Within Boltzmann equation in r2SCAN, with Rb's mass set to 132.9, H3MgRb in P63/mmc (temperature: 300, mass of: Rb, mass: 132.9) is found to have a r2SCAN-BTE phonon thermal conductivity anisotropy factor (highest/lowest direction) at 300 K after changing the atomic mass of one element of 13.49, an average phonon linewidth-to-frequency ratio at 300 K from the r2SCAN Boltzmann transport equation with the mass of one element modified of 4.40 %, a relative coherence contribution to the lattice thermal conductivity at 300 K (BTE, r2SCAN, one element's mass changed) of 2.00 %, a r2SCAN BTE 4ph share of heat-carrying phonon scattering at T = 300 K with mass substitution on one element of 17.0 % and a Λ_50 at 300 K (phonon BTE, r2SCAN, mass of one element changed) of 20.3 nm.